## Al1 As2 Ga2 P1 (I4̄m2, #119)
HSE06 hybrid DFT results
calculated band gap: 2.13 eV